Calculated properties

[DFT-r2SCAN] Y3ZnAl2 (space group P4/mmm), neutral Zn vacancy, 24-atom cell: average outward displacement of the defect's nearest neighbors = -0.034 Å, largest displacement magnitude among host-lattice atoms = 0.035 Å
[DFT-r2SCAN] Ba2GaSnP (space group #2), neutral missing barium atom (3-fold site), 30 atoms per supercell (remark: doubtful: the moment doesn't fit the electron count, so bands are partly filled on this k-mesh): net μ_spin per cell = 1.005 μB, largest local magnetic moment (spin contribution) = 0.180 μB
[DFT-PBEsol] HfZrSn (space group P-62m): min. optical phonon freq. at Γ (imag. as negative) = 68.43 cm⁻¹
[r2SCAN+D3(BJ)-ATM] InAl3P2As2 (space group #160): calculated widest DOS gap near the Fermi level E_F = 1.685 eV, calculated E_LUMO − E_HOMO = 1.685 eV
[MACE-MPA-0 (machine-learned potential)] Ba2Cu3O5 (space group Cmmm): G_VRH = 46.08 GPa, E_Hill = 118.1 GPa, isotropic Poisson ratio (VRH) = 0.281, v_L (polycrystal) = 5.097 km/s, isotropic aggregate V_S = 2.812 km/s, θ_D from the mean sound velocity = 373.9 K
[DFT-PBEsol] HfZrNi3 (space group #36): density of states within about 0.4 eV of the Fermi energy = 0.958 states/eV per atom, mixing energy relative to Zr2Ni3 and Hf2Ni3 in the Cmce structure = 0.554 meV per atom
[DFT-HSE06] Sn3Se2S2 (space group P-1): calculated band gap = 0.00 eV
[PET-OMat-S (machine-learned potential)] GaAl2P2Sb (space group I-4m2): G_VRH = 37.07 GPa, E_Hill = 93.59 GPa, single-crystal elastic constant C11 = 122.8 GPa, single-crystal elastic constant C12 = 24.91 GPa, single-crystal elastic constant C13 = 48.62 GPa, single-crystal elastic constant C33 = 101.1 GPa
[WC] CdSnO2(110) surface (space group #11), 8.3-Å-thick slab: VBM depth below vacuum = 4.84 eV
[HSEsol] Au2Al, (110) film, about 8 Å thick, with In for the outermost Al: calculated band gap = 0.00 eV
[optB88-vdW] Sn2Ge3C (space group P3m1), (11-20) surface, 5.9 Å film: calculated band gap = 0.00 eV
[DFT-PBEsol] YFeGe (space group #139): density of states within about 0.2 eV of the Fermi energy = 0.493 states/eV per atom, spin polarization around the Fermi energy = -25.93 %, G_VRH = 59.74 GPa, E_Hill = 148.8 GPa, single-crystal elastic constant C11 = 198.6 GPa, single-crystal elastic constant C12 = 44.19 GPa
[DFT-HSE06] NbNi3(0001) surface (space group #194), 6.4-Å-thick slab: density of states within about 0.2 eV of the Fermi energy = 0.544 states/eV per atom
[DFT-r2SCAN] BaIr (space group #166) (remark: doubtful): density of states within about 0.4 eV of the Fermi energy = 0.790 states/eV per atom, spin polarization around the Fermi energy = -19.08 %
[DFT-HSE06] LaPdCuSn2 (space group #11) (remark: doubtful: it includes the strain energy of another functional's geometry): formation energy from the elements = -0.78 eV/atom
[DFT (LDA)] bismoclite (BiOCl), 2D form, 1 monolayer: VBM depth below vacuum = 7.67 eV
[DFT-HSE06] Sr2CaIn2As4 (space group #2), neutral oxygen interstitial defect, vs. pure elements, 36 atoms/cell (remark: doubtful: it includes the strain energy of another functional's geometry): E_f = -1.95 eV
[DFT-PBEsol] Mg5YPt (space group #63), copper replacing platinum, substituted fraction x = 1/6: density of states within about 0.4 eV of the Fermi energy = 0.488 states/eV per atom
[HSE06+D3(BJ)] InGa2AlSe4 (space group P3m1), neutral Ga-on-In antisite (next to 1 Ga and 3 Se), 48-atom cell: calculated widest DOS gap near the Fermi level E_F = 1.528 eV, calculated E_LUMO − E_HOMO = 1.528 eV
[DFT (LDA)] β′-Mg9Si5 (remark: doubtful: it includes the strain energy of another functional's geometry): formation energy from the elements = -0.14 eV/atom
[r2SCAN+SOC] BaPt4B4 (space group I4/m), (001) surface, 3.5 Å film: density of states within about 0.2 eV of the Fermi energy = 0.294 states/eV per atom
[rVV10] ZrSnTe4 (space group P2/m), sheet, 2 layers: vacuum work function = 5.41 eV
[DFT-r2SCAN] SrRhGa6 (space group #123), neutral missing rhodium atom, vs. pure elements, 32 atoms/cell: E_f = 2.34 eV
[DFT-r2SCAN] Ti3SiO (space group #63), bromine replacing oxygen, substituted fraction x = 1/6: cell length a = 3.229 Å, unit-cell edge length b = 10.49 Å, lattice parameter c = 8.059 Å, mean dopant–neighbour distance over the 6 closest atoms = 2.375 Å, volume change per atom = 5.374 %